Simulation summary

crystal, symmetry, system, theory, result
SnBi2Te4, -, ultrathin sheet, PBEsol, unit-cell edge length a 4.377 Å; mean NN distance 3.082 Å; geometric thickness (center to center of the outermost atoms) 11.16 Å
PdNi, "R-3m, rhombohedral", biaxially strained by -0.75% in the (0001) plane, SevenNet-0 (machine-learned potential), cell volume per atom 13.3 Å^3/atom